[HSE06 hybrid DFT] c-Si, Y interstitial (Yᵢ), in its lowest form at each charge (remark: the spin is unsure): minimum eigenvalue of the elastic dipole tensor P(q = +1), electron chemical potential at the VBM (positive for a defect that expands the host) = 13.2 eV, intermediate principal value of the elastic dipole tensor (positive = expansive) for charge state +1, Fermi level at the VBM = 13.2 eV, maximum principal elastic dipole, charge +1, E_F − E_VBM = 0 (positive for expansion) = 15.6 eV
[DFT (PBEsol)] alpha-MoSi₂, substitutional Fe impurity at the Mo site (Fe_Mo) (remark: not checked against measurements): P_min, lowest principal value of the elastic dipole tensor P_ij (P > 0 for expansion) = -7.5 eV, intermediate eigenvalue of the elastic dipole tensor (positive for lattice expansion) = -4.8 eV, largest principal value of the elastic dipole tensor (positive for lattice expansion) = -4.8 eV